Calculations on AgNCO (P21/m) with LDA (remark: doubtful: it relaxed to a cell whose proportions differ from the given one's by over 8%) yield a ΔHf of -0.32 eV atom⁻¹. Experimentally, it has a formation enthalpy of -95.44 kJ/mol, or -0.2473 eV/atom (cyanate).
Calculations on SrAuO2 (C2/m) with r²SCAN yield a ΔHf of -1.72 eV atom⁻¹.